crystal & method & length of the breaking C-F bond in the transition state [Å] & absolute value of the transition-state imaginary frequency, frozen slab [cm⁻¹] & net Bader charge of the adsorbate at the transition state [e] & ΔZPE‡ (forward) [eV] \\
\hline
CH3F* → CH3* + F* on Ir(100) & rev-vdW-DF2 & 2.09 & 430 & -0.29 & -0.13 \\
CF3C(O)O* → CF2C(O)O* + F* on Rh(100) & rev-vdW-DF2 & 2.09 & 213 & -1.01 & -0.08 \\